Simulation summary

| crystal | case | method | remark | defect segregation energy, E_seg, from the MoSi2 bulk to the boundary (negative for attraction) [eV] |
|---|---|---|---|---|
| diffusion of the pair of substitutional Ag and a vacancy on Si sites along the (211) twin boundary in C11b MoSi2 | - | GGA-PBEsol | not checked against measurements; may be too low, as the bulk's cell is small | -3.30 |
| diffusion of the Mo self-interstitial along the coincidence interface of tetragonal MoSi2(110) with bcc Ta(110) | heterointerface cell of 3:7 surface cells at 24.7°, Ta lattice strained to fit by 1.4% and -3.1% | RPBE | the same calculation in r2SCAN missed its lab check; an idealized interface; metastable, as the host can rebuild around the defect; the defect's lowest form includes an antisite, and might come apart | -3.02 |
| diffusion of the interstitial C along the coincidence interface of tetragonal MoSi2(110) with Ti(0001) | heterointerface cell of 4:9 surface cells at 0.1°, Ti lattice strained to fit by 2.8% and 2.5% | GGA-PBEsol | the same calculation in r2SCAN missed its lab check; an idealized interface; the defect probably lies lower away from the interface | -5.10 |